Simulation summary

formula, symmetry, system, functional, surface energy per unit area [J/m^2]
BaHg2As2O8, R-3, (01-15) surface, r2SCAN, 0.4
Pb2HfReO6, C2/m, (110) surface, r2SCAN, 1.1